Computed values

Crystal; Symmetry; Functional; ⟨dNN⟩ (Os site, 4-fold coordination) [Å]
Zr2OsSi2; C2/m; r2SCAN; 2.393